Computed values

When P-4m2 AlGaAs2(100) [zincblende (110)] on Fm-3m Mg2Ge(111) is calculated with r2SCAN+rVV10, the work of separation is 0.76 J/m², the shortest distance across is 2.51 Å and the interface dipole is 1.55 eV.
When ZrW2(100) (Fd-3m) on a Cu2HgGeS4(001) (I-42m) substrate is calculated with r2SCAN+rVV10 (remark: this method failed a lab check: work of separation), the work of separation is 4.07 J/m².
We ran r²SCAN on the a-HfO2/largely disordered Y3Tc interface, with 4.5 O/nm² at the interface (remark: a learned potential made the glass) and found that its work function of the parted electrode is 3.080 eV.
When Ti(0001) (P6_3/mmc) on a Ni3Sn4(100) (C2/m) substrate is calculated with r2SCAN+rVV10, the shortest distance across is 2.38 Å.